Simulation summary

Compound & Symmetry & Case & Method & E$_{surf}$ [J/m²] \\
\hline
AlH$_{2}$P$_{3}$O$_{10}$·2H$_{2}$O (100) surface & P2/c & terminated by H over half a plane of O, H, H, half a plane of O and P & r²SCAN+rVV10 & 0.32 \\